Simulation summary

H-loss channel forming CI3⁻ in DEA to gaseous CHI3; ωB97M-V//ωB97X-D3(BJ) (remark: not checked against measurements); thermochemical threshold at 0 K: 1.52 eV
amorphous indium zinc oxide with an atomic In:Zn ratio of 1:5, Zn atom (bonded to 4 O; 4.00 Å from the defect) at an O vacancy holding two H (charge +2; as one H on metal and a hydroxyl; the missing O was bonded to 1 In and 3 Zn; nearest metals Zn at 1.9 Å, Zn at 2.2 Å, In at 2.3 Å, Zn at 2.8 Å and Zn at 3.1 Å); r2SCAN meta-GGA (remark: such values missed their lab check; a learned potential made the glass); ⁶⁷Zn NMR quadrupolar coupling parameter C_Q: 12.6 MHz; EFG asymmetry parameter η: 0.78
gas-phase dissociative electron attachment e⁻ + GeMe(OMe) → GeMe + OCH3⁻; CCSD(T)//ωB97X-D3(BJ) (remark: not checked against measurements); thermochemical threshold at 0 K: 2.40 eV
atomic N adsorbed on Hf/N-terminated HfN(100); RPBE//rev-vdW-DF2 (remark: the same calculation in rev-vdW-DF2 missed its lab check; the program warned about an electronic state); ΔE_form (ref. NH3(g) and H2(g)): 1.41 eV
amorphous Al2O3 with 7.2×10¹⁴ OH/cm², reaction O-H* + SiH4 → O-SiH3* + H2, in-plane cell area 1.11 nm², pressure of the gas 10 Pa; transition-state theory on HSE06-D3(BJ)//r2SCAN+rVV10 (remark: r2SCAN+rVV10 missed its lab check on sticking probabilities; a higher saddle may lie on the way; an unconfirmed saddle; an upper limit; from a constrained structure, not a true saddle; includes a surface proton's move; one patch of a glass that a learned potential made; other bonds change too; the slab has a lower form); log₁₀ of the net reaction rate per surface site (s⁻¹) at 150 °C, side reactions ignored: -3.0; log₁₀ of the net reaction rate per surface site (s⁻¹) at 250 °C, side reactions ignored: -2.2; log₁₀ of the net reaction rate per surface site (s⁻¹) at 350 °C, side reactions ignored: -1.6; log₁₀ of the net reaction rate per surface site (s⁻¹) at 450 °C, side reactions ignored: -1.2
a-In–Ga–Zn–O with cation ratio In:Ga:Zn = 1:2:1, Zn atom (bonded to 4 O; to 5 O without the defect; 2.38 Å from the defect) at an O vacancy holding one H (charge +1; as H on metal; the missing O was bonded to 1 In, 2 Ga and 1 Zn; nearest metals Ga at 1.8 Å, Ga at 2.1 Å, In at 2.2 Å, Zn at 2.4 Å and Zn at 3.6 Å); r2SCAN meta-GGA (remark: not checked against measurements; a learned potential made the glass; without the cell's charged background, about 0.2 eV higher per unit of positive charge; with the core hole its sign may differ); Zn 1s binding energy shift in the initial-state approximation, relative to the Zn mean in the pristine film: 0.34 eV; Zn 1s binding energy shift in the initial-state approximation, relative to the same atom without the defect: 0.47 eV
gas-phase reaction SiCl3(CH2CH2CH3) + Si(NH2)(OSiH3)3 → SiCl2(NH2)(CH2CH2CH3) + SiCl(OSiH3)3, second reactant: a molecular model of an amino group on oxide; surface modeled: silicon oxynitride; PW6B95-D3(BJ)//ωB97X-D3(BJ) (remark: not checked against measurements); singlet TS enthalpy at 298 K with respect to the isolated reactants (step 2 of 2): 35.7 kJ mol⁻¹
3C-SiC [F-43m], arsenic interstitial defect, [defect] = 1×10²⁰ cm⁻³, q = +5, ignoring scattering from mobile carriers; r2SCAN + T-matrix and Boltzmann transport (remark: this method missed its lab check on dopants that give free carriers; the defect's scattering is probably a little low); mean phonon scattering rate at 2 THz due solely to defect-induced IFC changes: 0.12 ns⁻¹; mean phonon scattering rate at 3 THz due solely to defect-induced IFC changes: 0.78 ns⁻¹; mean phonon scattering rate at 4 THz due solely to defect-induced IFC changes: 3.3 ns⁻¹; mean phonon scattering rate at 6 THz due solely to defect-induced IFC changes: 25 ns⁻¹; mean phonon scattering rate at 8 THz due solely to defect-induced IFC changes: 170 ns⁻¹; mean phonon scattering rate at 12 THz due solely to defect-induced IFC changes: 270 ns⁻¹
gaseous YMe2⁻, singlet, anion of: dimethylyttrium; ωB97M-V//ωB97X-D3(BJ); singlet–triplet electronic energy gap (ET − ES): 0.76 eV
Ca interstitial in hydrogenated amorphous silicon nitride (a-SiN:H, 20 at.% H), charge state 0, ground-state site in each structural model, averaged over models; r2SCAN meta-GGA (remark: this method missed its lab check; the glass is a bond-switching model; the guest binds to a flaw of the glass in some cells); NN distance around Ca: 2.26 Å
gaseous SnCl2(NMe2)2⁺, doublet, cation of: dichlorobis(dimethylamido)tin; ωB97X-D3(BJ); Hirshfeld charge of the tin atom: 0.68 e; Hirshfeld atomic charge of each Cl: -0.10 e; least positive Hirshfeld partial charge on a dimethylamido (NMe2) ligand: 0.04 e; highest net Hirshfeld charge of any dimethylamide ligand: 0.48 e; Hirshfeld spin population on the Sn atom: 0.03; spin population (Hirshfeld) of each chlorine atom: 0.01
intermediate in the gas-phase exchange of ligands between Ta(CH3O)5 and BH3 to give TaH(CH3O)4 and BH2OCH3, singlet, both breaking and forming bonds present; ωB97M-V//ωB97X-D3(BJ) (remark: not checked against measurements); ΔH_298 with respect to the isolated reactants: -139.1 kJ mol⁻¹
amorphous In-Ga oxide (In:Ga = 3:1), O atom (bonded to 2 In and 2 Ga at 1.91 to 2.27 Å), defect-free, quenched sample 1; r2SCAN meta-GGA (remark: such values missed their lab check; a learned potential made the glass); ¹⁷O quadrupole coupling C_Q (eQV_zz/h): -2.16 MHz; EFG asymmetry parameter η: 0.52
clean (111) surface of bixbyite In2O3, reaction In* + 3 HCl(g) + 2 PMe3(g) → In vacancy holding 3 H + InCl3(PMe3)2(g) at a top In atom (originally bonded to 5 O), 1.78 nm² surface cell; HSE06-D3(BJ)//r2SCAN+rVV10 (remark: not checked against measurements); overall ΔE per removed atom: -4.09 eV
orthorhombic Pd2Nb [Immm], relaxed using the r2SCAN functional, a the shortest axis and c the longest; HSE06 + Boltzmann transport with a constant mean free path (remark: the same calculation in r2SCAN missed its lab check; the mean Hall coefficient's sign depends on the scattering that is assumed; so anisotropic that a polycrystal's value can lie far from the mean); weak-field ordinary Hall coefficient at 295 K with the magnetic field along the a axis: -0.828 ×10⁻¹⁰ m³/C; ordinary RH at 295 K (H ∥ b, low-field limit, negative if electron-like): -1.29 ×10⁻¹⁰ m³/C; low-field ordinary Hall coefficient RH at 295 K for B ∥ c: 1.00 ×10⁻¹⁰ m³/C; ordinary ⟨RH⟩ (295 K, B → 0, orientation average): -0.374 ×10⁻¹⁰ m³/C
monoclinic ZnGaInO4 [P2/m], missing gallium atom adjacent to substitutional tungsten on the indium site, Ga and Zn ordered in rows, charge +1, spin 1/2, on the In site with 6 O at a mean 2.19 Å, about C1 symmetry, nucleus: O with 2 Ga at 1.90 to 1.91 Å and 1 Zn at 2.00 Å, 2.61 Å from the atom with the most spin; HSE06 hybrid DFT (remark: not fully relaxed); p-projected spin magnetization within the atom's PAW sphere: 0.028 electrons